Calculated properties

| Formula | Space group | Case | Method | Remark | net spin magnetic moment per cell [μ_B] | Largest local spin magnetic moment μ$_{spin}$ [μ_B] |
|---|---|---|---|---|---|---|
| BaZrO$_{3}$ (barium zirconate) | I4/mcm, #140 | Sc incorporated on the Zr sublattice (ScZr), 1 out of 6 | r2SCAN | doubtful: the moment doesn't fit the electron count, so bands are partly filled on this k-mesh | 0.770 | 0.068 |
| ZnSiN2 | R3m | neutral N vacancy (next to 1 Si), 28-atom cell | LDA | - | 0.977 | 0.261 |
| Zn$_{2}$BeS$_{3}$ | P3m1, #156 | In incorporated on the Zn sublattice (InZn) (site 2 of 2), 12.5% In substitution | r2SCANh | doubtful | 0.500 | 0.141 |
| AgCd2AlTe4 | Amm2 | Fe substituting for Cd (site 2 of 2), 12.5% Fe | PBEsol | - | 3.926 | 3.056 |